Compound; Symmetry; Case; expt.; Method; Remark; Result
Ca2MgHg4Ga3; P-4m2; -; -; PET-OMat-S (machine-learned potential); without LO-TO splitting; highest-frequency Γ mode without LO–TO splitting 194 cm⁻¹
alpha-carbon tetrafluoride; C2/c; +0.5% biaxial strain in the (001) plane; -; MN12-SX; -; theoretical E_g^dir 11.84 eV
Ta2VPd12; I4/m; -; -; DFT-PBEsol; -; ΔE_f -0.35 eV per atom
Pd-Co compound Pd₃Co₇; C2/m; -; -; HSE03; -; theoretical electronic band gap 0.00 eV
Hf-Pt-Ni compound HfPt₂Ni; I4/mmm; -; -; RPA@r2SCAN; doubtful: it includes the strain energy of another functional's geometry; ΔE_f -0.88 eV per atom
Na₂Li₂TiS₂O₂; C2/m; -; -; DFT-r2SCAN; -; median of the optical transition energies 4.763 eV
TiMn2Cd; P4/mmm; -; -; WC; doubtful; total magnetic moment per atom 0.96 μB per atom
In₄NAs₂Sb; P-4m2; -; -; DFT-r2SCAN; -; ΔE_f -0.11 eV per atom
Pd-Au compound PdAu₂; C2/m; -3.6% uniaxial strain along [010], other dimensions held; -; DFT-r2SCAN; doubtful; strain-induced change in total energy 14.12 meV/atom
Ge₆SSe₄Te; P3m1; -; -; rSCAN; -; theoretical E_g^dir 0.706 eV
Ti-Cu-Al compound TiCu₂Al; P4/mmm; P4/mmm order with 67% unlike pairs; -; DFT-PBEsol; -; "near-Fermi-level density of states (DOS, window half-width ≈ 0.4 eV) 0.824 states/eV per atom; ΔE relative to the Fm-3m configuration 133.6 meV/atom"
SiSn; I-4; -1.6% biaxial strain in the (001) plane; -; DFT-r2SCAN; -; theoretical electronic band gap 0.56 eV
Nb-W-Co-Cu compound Nb₂WCo₄Cu; Pmmm; -; -; DFT-r2SCAN; -; atomic volume 12.7 Å³ per atom
Mn-Ir-Al compound MnIr₂Al; P4/mmm; -; -; DFT-PBEsol; -; total magnetic moment per atom 1.00 μB per atom
Li2RuO3; C2/c; C2 order with 56% unlike pairs; -; DFT-HSE06; -; largest on-site spin moment 1.574 μ_B
SrCa₃Ir₂Ag₂N₂; Pmma; -; -; DFT-HSE06; -; near-Fermi-level density of states (DOS, window half-width ≈ 0.4 eV) 0.331 states/eV per atom
CaScSn6; P4/mmm; -; -; TPSS; doubtful: it includes the strain energy of another functional's geometry; ΔE_f -0.43 eV per atom
FeCo2Ga3; P4/mmm; +3% biaxial strain in the (001) plane; -; DFT (LDA); -; total magnetic moment per atom 0.00 μB per atom
TiSn2S2Te2Se2; C2/m; -1% biaxial strain in the (100) plane; -; rev-vdW-DF2; doubtful; near-Fermi-level density of states (DOS, window half-width ≈ 0.2 eV) 0.354 states/eV per atom
Ta-Ag compound TaAg₅; P-62m; -; -; DFT-r2SCAN; doubtful; ⟨d_NN⟩ 2.829 Å
sodium indium sulfide (NaInS₂); I-42d; -; -; DFT-r2SCAN; -; m_e* 0.30 m_0
Sn₄GeSiC₂; Pm; +3% uniaxial strain along [100]; -; DFT-r2SCAN; -; "unit-cell edge length a 6.635 Å; lattice constant b 3.909 Å; cell parameter along the c axis 7.029 Å; density ρ 5.461 g/cm3; ⟨d_NN⟩ 2.148 Å; min. Sn–1NN distance 2.293 Å"
CaLiSeF; P4/nmm; on the lattice of SrLiSeF; -; DFT-PBEsol; -; theoretical electronic band gap 2.83 eV
scandium copper sulfide (ScCuS₂); R-3m; -; -; DFT (LDA); -; m_e* 0.61 m_0
SnO2; Fd-3m; +3% shear strain between [110] and [001]; unstrained SnO2 (P42/mnm): electron mass = 0.3 m_e (density-of-states); DFT-r2SCAN; -; m_e* 0.34 m_0
Ag3Ni; P4/mmm; -; -; MS-B86bl; -; "near-Fermi-level density of states (DOS, window half-width ≈ 0.2 eV) 0.622 states/eV per atom; mean magnitude of the group velocity on the Fermi surface 4.887 10⁵ m/s"
rubidium sodium lithium phosphide (RbNa₂Li₃P₂); R-3m; -; -; PBEsol+D3(BJ); -; atomic volume 21.1 Å³ per atom
krypton; Fm-3m; at 2 GPa; Kr (solid, Fm-3m) at ambient pressure: electron mass = 0.5 m_e (from Wannier series of methyl iodide impurity, impurity absorption spectra); r2SCAN+D3(BJ); -; m_e* 0.40 m_0
tin disulfide; -; 2D sheet, -2.4% biaxial strain in its plane; -; HSE06@PBE; -; conduction band minimum below the vacuum level 4.79 eV
Cd₂Sn₂Sb₃P; C2; -; -; PET-MAD-S 1.6 (machine-learned potential); -; lowest optical-branch frequency at the BZ center (negative for an imaginary mode) 42.57 cm⁻¹
HfZr3O8; P1; +1.5% biaxial strain in the (001) plane; -; DFT-PBEsol; -; theoretical electronic band gap 3.74 eV
niobium rhodium indium antimonide (Nb₂Rh₂InSb); I-42d; -; -; DFT-HSE06; -; "unit-cell edge length a 6.129 Å; cell parameter along the c axis 12.28 Å; density ρ 9.043 g/cm3; ⟨d_NN⟩ 2.640 Å"